| Compound | Space group | Case | Method | Electron work function [eV] |
|---|---|---|---|---|
| FeB-type TiSi(100) | - | film thickness 9.8 Å | rev-vdW-DF2 | 3.10 |
| GeC(11-20) | R-3m | film thickness 9.8 Å | GGA-PBEsol | 4.57 |
| TiTa(010) | Cmmm | film thickness 11.5 Å | RPBE | 3.96 |
| half-Heusler YPtSb(110) | - | film thickness 11.5 Å | r²SCAN | 3.61 |
| Ni3Au2(10-11) | R-3m | film thickness 9.4 Å | GGA-PBEsol | 5.13 |
| 1T-TiSe2 | P-3m1 | sheet, 1 layer | PBE+D3(BJ) | 5.29 |
| InLiO(110) | P4/mmm | film thickness 8.3 Å | GGA-PBE | 3.86 |
| Zr2CO(110) | P4/mmm | film thickness 9.2 Å | GGA-PBE | 2.68 |